DFT results

Formula, Space group, System, Method, Remark, Result
Pb4S2SeTe, P-1, -, LDA, -, calculated gap between filled and empty levels 0.157 eV
germanium (Ge), -, "(111) surface, slab thickness 13.1 Å, H-passivated", GGA-PBE, -, calculated band gap 0.2 eV
Li4ZrTiO6, C2, -, PW91, -, calculated widest gap near the Fermi level 2.986 eV; calculated gap between filled and empty levels 2.986 eV
KTiZr2O6, Amm2, -, GGA-PBEsol, doubtful, density of states within about 0.4 eV of the Fermi level 0.377 states/eV per atom; spin polarisation near the Fermi level 65.55 %
TaNbAsP, Imm2, "(010) surface, 3.4 Å film", GGA-PBE, -, electron affinity 4.8 eV
AuSbTe2, R3m, "(11-20) surface, 8.3 Å thick film", RPBE, -, work function 4.9 eV
Janus SnSSe, -, "2D sheet, 4 layers thick", PBE+D3, doubtful, electron affinity 5.7 eV
Zr4N4Cl3Br, -, "neutral bromine on the chlorine site (site 2 of 2) in a sheet, 36 atoms per supercell", GGA-PBE, doubtful, electron affinity 4.8 eV